DFT results

compound	space group	system	functional	result
ordered W0.8Mo0.2	Fmmm	(010) face, 6.7 Å slab	DFT-PBE	mean nearest-neighbour distance 2.692 Å; z_max − z_min of the slab's atomic positions 4.354 Å; minimum atomic pair distance r_min 2.682 Å
BiSb3Se4Te2	-	neutral vacancy on the antimony sublattice (VSb) (site 3 of 3) in a sheet, 20 atoms per supercell	DFT-r2SCAN	out-of-plane distance between the outermost atoms 7.436 Å; mean outward displacement of first-shell atoms from the defect site 0.051 Å; largest atomic shift in the host crystal 0.411 Å